DFT results

1. Ta2Nb4MoW5 (Cm): TM (remark: doubtful: it includes the strain energy of another functional's geometry) formation energy from the elements -0.1 eV/atom
2. trigonal ordered ZnS0.5Te0.5 (P3m1), +2% uniaxial strain along [11-20]: PBEsol lowest optical phonon frequency at Γ (imaginary shown as negative) 34.09 1/cm
3. trigonal CdO (P3221), on the lattice of HgO: mBEEF density of states N(E) averaged over approximately E_F ± 0.4 eV 0.168 states/eV per atom
4. Rb2LiYI6 (Fm-3m): r2SCAN lowest optical phonon frequency at Γ (imaginary shown as negative) -27.52 1/cm